Computed values

Formula; Symmetry; Case; Theory; c-axis resistivity scaling figure of merit (ρ0λ) [10⁻¹⁶ Ω m²]
CaLa2Se3; #164; on the lattice of BaLa2Se3; r2SCAN meta-GGA; 450.9
Cu2In2SbSn; #115; -; r2SCAN meta-GGA; 11.94
BaPt2ScZn; #119; -; r2SCAN meta-GGA; 16.63
AlAs3Ga2; #164; -; GGA-PBEsol; 8.791